Calculated properties

rev-vdW-DF2 gives the band of the O-H stretch of weakly hydrogen-bonded OH bonded to Si (the lower in wavenumber of 2 such; 2 modes per cell) at the reacting site before the step O-H* + HfI4 → O-HfI3* + HI on (101)-oriented alpha-cristobalite SiO2 with 4.9 Q3 Si-OH surface sites per nm² (1.6 nm² surface cell) an average interatomic distance in the bonds that stretch of 0.981 Å.

r2SCAN+rVV10 predicts that a surface Hf atom (bonded to 6 O, and to C and Zn of the adsorbate; 1.6 Å below the adsorbate-free surface's top heavy atom) beside intact adsorbed ZnMe2 on OH-terminated m-HfO2(-111) (terminal OH: 2.3 nm⁻², bridging OH: 2.3 nm⁻²) (areal coverage of 0.76 per square nanometer) has a smallest bonded Hf–O distance of 2.02 Å, a distance from Hf to its farthest bonded O neighbor of 2.23 Å, a length of the Hf-C bond to the adsorbed species of 2.58 Å and a length of the Hf-Zn bond to the adsorbed species of 2.86 Å.